Simulation summary

r²SCAN predicts that the (100) facet of ThCu2Si2 [#129] (6.1 Å film) has a DOS near E_F (about ±0.2 eV) of 0.615 states/eV per atom.

GGA-PBE predicts that TiIrSi2 [#26] (remark: doubtful: the k-mesh, or the interpolation on it, may be too coarse) has a DOS near E_F (about ±0.2 eV) of 0.626 states/eV per atom.

PBEsol+SOC gives the (0001) facet of hcp Cd (16.9 Å film) a DOS near E_F (about ±0.2 eV) of 0.239 states/eV per atom.

GGA-PBEsol predicts that AgInSn [#38] (remark: doubtful) has a DOS near E_F (about ±0.2 eV) of 0.356 states/eV per atom.

RPBE+SOC gives the (100) facet of TiPtSi2 [#31] (8.1 Å film) a DOS near E_F (about ±0.2 eV) of 0.492 states/eV per atom.

GGA-PBE predicts that a thin (111)-oriented layer of Nb (about 10 Å thick, with W for the outermost Nb) has a DOS near E_F (about ±0.2 eV) of 1.109 states/eV per atom.

GGA-PBE predicts that the (11-20) facet of δ-WN (7.2 Å film) has a DOS near E_F (about ±0.2 eV) of 0.615 states/eV per atom.

GGA-PBE gives the (100) surface of Ti4CN [C2/m] (13.4 Å film) a DOS near E_F (about ±0.2 eV) of 0.696 states/eV per atom.

GGA-PBEsol predicts that the (110) facet of L10 FeNi [#123] (5.2 Å film) has a DOS near E_F (about ±0.2 eV) of 0.990 states/eV per atom, a spin polarization near E_F of -65.02 % and a maximum local spin moment of 2.942 Bohr magnetons.

GGA-PBEsol predicts that a thin (110)-oriented layer of Mo (about 9 Å thick, with Ta for the outermost Mo) has a DOS near E_F (about ±0.2 eV) of 0.679 states/eV per atom.

LDA (VWN) gives the (110) facet of YHg [#221] (15.6 Å film) (remark: doubtful) a DOS near E_F (about ±0.2 eV) of 1.160 states/eV per atom.

DFT-LDA gives the (110) facet of TiTaRu2 [#123] (6.5 Å film) (remark: doubtful) a DOS near E_F (about ±0.2 eV) of 0.794 states/eV per atom.

r²SCAN predicts that LaRhGe3 [#107] has a DOS near E_F (about ±0.2 eV) of 0.313 states/eV per atom.

GGA-PBE gives the (110) surface of BaSrPt2Sb6 [Amm2] (10.6 Å film) (remark: doubtful) a DOS near E_F (about ±0.2 eV) of 0.464 states/eV per atom.

GGA-PBE gives the (001) facet of orthorhombic PtSi [#62] (5.9 Å film) a DOS near E_F (about ±0.2 eV) of 0.518 states/eV per atom.

DFT-LDA predicts that the (11-20) facet of Ge3C [#156] (3.6 Å film) has a DOS near E_F (about ±0.2 eV) of 0.164 states/eV per atom.

optB88-vdW predicts that a (101) film of Co2B (about 8 Å thick, with P for the outermost B) has a DOS near E_F (about ±0.2 eV) of 1.031 states/eV per atom, a spin polarization near E_F of -40.59 % and a maximum local spin moment of 1.111 Bohr magnetons.

PW91 gives the (001) facet of NaCl-type ScP (10.5 Å film) a DOS near E_F (about ±0.2 eV) of 0.126 states/eV per atom.

GGA-PBEsol predicts that the (110) surface of MoC [F-43m] (8.2 Å film) has a DOS near E_F (about ±0.2 eV) of 0.611 states/eV per atom.

GGA-PBEsol predicts that a two-dimensional crystal of NbWS4 [#8] (1 layer) has a DOS near E_F (about ±0.2 eV) of 0.470 states/eV per atom.

DFT-LDA predicts that the (100) facet of FeB-type HfSi [#62] (6.8 Å film) has a DOS near E_F (about ±0.2 eV) of 0.476 states/eV per atom.

r²SCAN predicts that the (100) facet of ZrSi2-type HfSi2 (9.1 Å film) has a DOS near E_F (about ±0.2 eV) of 0.476 states/eV per atom.

GGA-PBEsol predicts that the (100) surface of Cr2Tl [I4/mmm] (6.1 Å film) (remark: doubtful) has a DOS near E_F (about ±0.2 eV) of 0.808 states/eV per atom.

GGA-PBEsol predicts that the (001) facet of Fe [#225] (15.4 Å film) (remark: doubtful) has a DOS near E_F (about ±0.2 eV) of 1.904 states/eV per atom.